## Eu2BiS4 (Pnma)
DFT (r2SCAN) results
formation energy: -1.64 eV/atom

## LaAlGeO5 (C2/c)
DFT (r2SCAN) results
formation energy: -2.94 eV/atom

## Ca3Cu2Ga7 (R-3m)
DFT (r2SCAN) results
formation energy: -0.42 eV/atom

## C18H18N2O (P-1)
r²SCAN+rVV10 results
formation energy: -0.07 eV/atom

## Nb2MoSe6 (C2/m)
r²SCAN+rVV10 results
formation energy: -0.85 eV/atom

## Li5ScSn6 (P2/m)
DFT (r2SCAN) results
formation energy: -0.38 eV/atom

## MgZrNi2Sb2 (I-42d)
DFT (r2SCAN) results
formation energy: -0.69 eV/atom

## Sr3Co3N5 (P-1)
DFT (r2SCAN) results
formation energy: -0.44 eV/atom

## ZrF4·3H2O (P-1)
r²SCAN+rVV10 results
formation energy: -2.16 eV/atom
measured: ZrF4(H2O)3 (phase not stated): formation enthalpy -2819.8 kJ/mol (298 K)

## V2Sb(PO4)3 (C2/c)
r²SCAN+U results
formation energy: -2.37 eV/atom

## Y3RhPd (P-1)
DFT (r2SCAN) results
formation energy: -0.72 eV/atom

## ScTi2Mo (P4/mmm)
DFT (r2SCAN) results
formation energy: 0.01 eV/atom

## BaIrBi2 (Cmcm)
r²SCAN+rVV10 results
formation energy: -0.52 eV/atom

## ZrAuZnGa (Pmmm)
DFT (r2SCAN) results
formation energy: -0.47 eV/atom

## HfNbNi2Si4 (P4mm)
DFT (r2SCAN) results
formation energy: -0.60 eV/atom

## LiFe(AsO4)(CO3) (P1)
r²SCAN+U results
formation energy: -1.53 eV/atom

## Ta4VRu3 (Pmmm)
DFT (r2SCAN) results
formation energy: -0.38 eV/atom

## monoclinic cerium tantalate (P21/c)
r²SCAN+U results
formation energy: -3.61 eV/atom

## GdTbAg2Se4 (Cmm2)
DFT (r2SCAN) results
formation energy: -1.43 eV/atom

## RbCdIn6 (P4/mmm)
DFT (r2SCAN) results
formation energy: -0.17 eV/atom

## Ca2Mn(AsO4)2·2H2O (P-1)
r²SCAN+U results
formation energy: -1.97 eV/atom

## SrZn2GaSi (Imm2)
DFT (r2SCAN) results
formation energy: -0.37 eV/atom

## LuOs2Si2 (I4/mmm)
DFT (r2SCAN) results
formation energy: -0.74 eV/atom

## Ca5Au4Ge (P4/mmm)
DFT (r2SCAN) results
formation energy: -0.78 eV/atom